Computed values

When C_i migration in zirconium (Zr) (P6_3/mmc) (transport along [001], the axis of lowest mobility) is calculated with r2SCAN+rVV10 + harmonic transition-state theory on rescaled r2SCAN geometries and vibrations (remark: the same calculation in r2SCAN missed its lab check on diffusivities), the log₁₀[D(100 °C)/(m² s⁻¹)] is -38.1, the log₁₀[D(400 °C)/(m² s⁻¹)] is -23.7, the log₁₀[D(800 °C)/(m² s⁻¹)] is -17.0, the effective activation energy of diffusivity, −k_B d(ln D)/d(1/T), at 400 °C is 2.39 eV and the log₁₀ of the diffusivity prefactor in m²/s at 400 °C is -5.8.